| compound | space group | system | theory | result |
|---|---|---|---|---|
| MgZnO2 | R3m | +1.5% biaxial strain in the (0001) plane, other dimensions held | GGA-PBEsol | energy relative to the unstrained cell 4.008 meV/atom; mean in-plane stress, positive in tension 4.487 GPa |
| 3C-SiC | F-43m | +2.4% uniaxial strain along [110], other dimensions held | PET-MAD-S 1.6 (machine-learned potential) | energy relative to the unstrained cell 8.286 meV/atom; uniaxial stress, positive in tension 10.57 GPa |
| InAlN2 | R3m | -1% biaxial strain in the (0001) plane | PET-MAD-S 1.6 (machine-learned potential) | energy relative to the unstrained cell 2.984 meV/atom; mean in-plane stress, positive in tension -3.768 GPa |
| half-Heusler HfNiSn | F-43m | +3.6% biaxial strain in the (001) plane, other dimensions held | GGA-PBEsol | energy relative to the unstrained cell 45.43 meV/atom; mean in-plane stress, positive in tension 10.20 GPa |
| face-centered cubic iridium | - | +3.6% shear deformation between [001] and [110] | MEAM (force field) | energy relative to the unstrained cell 15.44 meV/atom; shear stress 9.714 GPa |
| orthorhombic Si2CSn | Fmm2 | uniaxially strained by +1% along [001] | r²SCAN | energy relative to the unstrained cell 0.875 meV/atom; uniaxial stress, positive in tension 1.580 GPa |
| Al3BN2P2 | P-4m2 | +2.4% uniaxial strain along [001], other dimensions held | r²SCAN | energy relative to the unstrained cell 5.068 meV/atom; uniaxial stress, positive in tension 5.425 GPa |
| InGaN2 | R3m | +2.4% uniaxial strain along [0001] | GGA-PBEsol | energy relative to the unstrained cell 6.453 meV/atom; uniaxial stress, positive in tension 6.598 GPa |
| hexagonal Na3P | P63/mmc | +2% biaxial strain in the (0001) plane | GGA-PBEsol | energy relative to the unstrained cell 2.658 meV/atom; mean in-plane stress, positive in tension 1.328 GPa |
| wurtzite CdS | P63mc | +1% biaxial strain in the (0001) plane | PBE+D3(BJ) | energy relative to the unstrained cell 1.339 meV/atom; mean in-plane stress, positive in tension 0.884 GPa |
| K2Te | Fm-3m | +2% biaxial strain in the (001) plane, other dimensions held | PET-MAD-S 1.6 (machine-learned potential) | energy relative to the unstrained cell 3.564 meV/atom; mean in-plane stress, positive in tension 0.612 GPa |
| rock-salt SrS | Fm-3m | +4.5% biaxial strain in the (111) plane | LDA | energy relative to the unstrained cell 29.89 meV/atom; mean in-plane stress, positive in tension 3.939 GPa |
| 4H-elemental silver | - | -4.5% biaxial strain in (0001), no Poisson relaxation | EAM (force field) | energy relative to the unstrained cell 62.79 meV/atom; mean in-plane stress, positive in tension -14.80 GPa |
| MgO | Fm-3m | +2% biaxial strain in the (111) plane | PET-OMAD-S (machine-learned potential) | energy relative to the unstrained cell 8.817 meV/atom; mean in-plane stress, positive in tension 7.188 GPa |
| rhombohedral lithium nitrate (LiNO3) | R-3c | (0001) in-plane biaxial strain of +0.8% | GGA-PBEsol | energy relative to the unstrained cell 0.157 meV/atom; mean in-plane stress, positive in tension 0.971 GPa |
| rhombohedral sodium azide (NaN3) | R-3m | uniaxially strained by +3% along [0001] | PET-OMAD-S (machine-learned potential) | energy relative to the unstrained cell 2.861 meV/atom; uniaxial stress, positive in tension 2.180 GPa |
| anatase titania | - | +2% biaxial strain in (001), no Poisson relaxation | PET-OMat-S (machine-learned potential) | energy relative to the unstrained cell 12.95 meV/atom; mean in-plane stress, positive in tension 8.368 GPa |
| hexagonal SiSn | P63mc | (0001) in-plane biaxial strain of +2.25% | LDA | energy relative to the unstrained cell 12.47 meV/atom; mean in-plane stress, positive in tension 3.211 GPa |
| GaAl2P2Sb | P3m1 | +3% uniaxial strain along [0001] | LDA | energy relative to the unstrained cell 8.410 meV/atom; uniaxial stress, positive in tension 4.004 GPa |
| fluorite-type SrCl2 | Fm-3m | -4.5% uniaxial strain along [111], other dimensions held | PET-OMat-S (machine-learned potential) | energy relative to the unstrained cell 9.277 meV/atom; uniaxial stress, positive in tension -2.356 GPa |
| zinc-blende aluminium phosphide | F-43m | +2% biaxial strain in (001), no Poisson relaxation | PET-MAD-S 1.6 (machine-learned potential) | energy relative to the unstrained cell 8.853 meV/atom; mean in-plane stress, positive in tension 3.331 GPa |
| rhombohedral NaYSe2 | R-3m | (0001) in-plane biaxial strain of -2.4% | PET-OMAD-S (machine-learned potential) | energy relative to the unstrained cell 8.641 meV/atom; mean in-plane stress, positive in tension -2.343 GPa |
| zinc-blende ZnS | F-43m | (001) in-plane biaxial strain of +2% | Stillinger-Weber (force field) | energy relative to the unstrained cell 4.006 meV/atom; mean in-plane stress, positive in tension 1.648 GPa |
| cubic disodium oxide (Na2O) | Fm-3m | uniaxially strained by -1% along [001] | PET-OMAD-S (machine-learned potential) | energy relative to the unstrained cell 0.437 meV/atom; uniaxial stress, positive in tension -0.976 GPa |